First-principles data

At the r²SCAN level, AgBa4Sr in P21/m, no. 11 shows a resistivity–mean free path product along the worst axis of 80.5 ×10⁻¹⁶ Ω m² and a charge-current spin polarization Pj of -29 %.
At the r²SCAN level, AgGdSi in P-62m, no. 189 shows a resistivity–mean free path product along the worst axis of 198 ×10⁻¹⁶ Ω m².
According to r²SCAN, NaSe2V in R-3m, no. 166 has a resistivity–mean free path product along the worst axis of 459 ×10⁻¹⁶ Ω m² and a charge-current spin polarization Pj of 100 %.
At the r2SCAN+rVV10 level, La4N2SSb2 in C2/m, no. 12 shows a resistivity–mean free path product along the worst axis of 447 ×10⁻¹⁶ Ω m².
According to r²SCAN, Ca2Pd5Si3 in Ibam, no. 72 has a resistivity–mean free path product along the worst axis of 36.8 ×10⁻¹⁶ Ω m².
At the r²SCAN level, PRhSc in Pnma, no. 62 shows a resistivity–mean free path product along the worst axis of 34.7 ×10⁻¹⁶ Ω m².
According to r²SCAN, Mn2ZnN in Cmcm has a resistivity–mean free path product along the worst axis of 25.8 ×10⁻¹⁶ Ω m².
At the r²SCAN level, Li2PdH2 in I4/mmm shows a resistivity–mean free path product along the worst axis of 468 ×10⁻¹⁶ Ω m².